Computed values

compound  system  functional  remark  C_Q (e²qQ/h) of ¹⁷O [MHz]
InGaZnO$_{4}$ in the amorphous state  O atom (bonded to 1 In, 1 Ga and 2 Zn; 2.88 Å from the defect) at an O vacancy holding two H (charge 0; as two H on metals; the missing O was bonded to 1 Ga and 2 Zn; nearest metals Zn at 1.5 Å, Zn at 2.7 Å, Zn at 2.8 Å, Zn at 3.5 Å and Ga at 3.5 Å)  HSE06 on r2SCAN geometries  such values missed their lab check; a learned potential made the glass; the structure isn't a minimum in HSE06; includes a lasting rearrangement of the glass; the sign means little, as η is near 1  4.01